Computed values

Within r2SCAN, tetragonal Ir2MnAl intermetallic (space group I4/mmm) is found to have a volume of 13.6 Å³ per atom.